Q: What does r²SCAN ΔSCF on r²SCAN+rVV10 geometries give for a surface F atom (bonded to Hf; 0.5 Å below the adsorbate-free surface's top heavy atom) beside intact adsorbed SiHMe3 on surface-fluorinated (1̄11)-oriented monoclinic HfO₂ (fluorine areal density 18.3 nm⁻²) (coverage 0.76 × 10¹⁴ cm⁻²) (remark: its lab check passed, but had no case like this; the surface is metastable, as it has a lower form; a bond of the surface opens)?
A: The EB(F 1s) (adsorbate-free surface E_vac = 0, calibrated to one experimental line) is 691.20 eV.